Computed values

Crystal  Symmetry  Case  Functional  Remark  Result
Pb4MgS3Se2  I4mm  +1.5% shear strain between [100] and [001]  AM05  doubtful: the cells may differ in a second way, such as a distortion that only some of them made, so their differences needn't come from the stated change  CBM effective mass 0.38 mₑ
Cs2CaMn2Te4  C2/m  -  PBEsol  -  net magnetic moment μ 0.00 μB/atom
TiFe4Ir  F-43m  -  r2SCAN  doubtful; without LO-TO splitting  highest optical phonon frequency at Γ 442 cm^-1
Hf2Ta3Si4  P21/c  -  PET-OMat-S (machine-learned potential)  -  formation energy -0.75 eV/atom